{"formula": "rhombohedral ordered Ge0.5Sn0.5BrI", "sg": "R3m, rhombohedral", "xc": "PBE", "electron effective mass [mₑ]": 0.37}
{"formula": "monoclinic In3Ga3S2Se4", "sg": "Cm, monoclinic", "case": "under uniaxial strain of -2% in the [100] direction", "xc": "r²SCAN+D3(BJ)", "calculated Eg [eV]": 1.03}
{"formula": "orthorhombic TiMo", "sg": "Cmmm, orthorhombic", "case": "(001) biaxial strain, ε∥ = +1%, ε⊥ = 0", "xc": "PBEsol", "density of states within about 0.2 eV of the Fermi energy [states/eV per atom]": 1.213, "Fermi velocity averaged over the Fermi surface [10⁵ m/s]": 4.368}
{"formula": "hexagonal EuCo6Ga6", "sg": "P6/mmm, hexagonal", "xc": "PBE+U", "net magnetization [μB/atom]": 0.28}